Computed values

Calculations on rhombohedral RbIO3 (R3m, no. 160) with r2SCAN meta-GGA yield a maximum thickness-mode coupling k_t² for longitudinal bulk acoustic waves of 29.1 %, a piezoelectric charge coefficient d_33 along the direction of its maximum of 24.6 pC/N, a maximum longitudinal piezoelectric constant e_33 of 1.07 C/m2, a largest g_33 over all crystal orientations of 295.4 mV m/N, a hydrostatic charge constant (d_h) of 26.3 pC/N and a largest shear piezoelectric strain constant of 38.8 pC/N.
Calculations on orthorhombic K3NaS3Cl2 (Pmn2_1, no. 31) with DD-r2SCANH yield a theoretical VBM–CBM gap of 4.18 eV.
Calculations on rhombohedral Li2LaI3 (lithium lanthanum iodide) (R-3m, no. 166) with r2SCAN meta-GGA (remark: the magnetic order is undecided) yield a total magnetic moment per atom of 0.03 Bohr magnetons per atom.
Calculations on trigonal SiCF2 (P3m1, no. 156) with r2SCAN meta-GGA yield a mean atomic volume of 12.9 Å³ per atom.